r2SCAN+rVV10 and r2SCAN gives orthorhombic Ba2ScAlTe5 [Cmc21] a C44 of 12.6 GPa, a C55 of 31.2 GPa and a C66 of 21.8 GPa.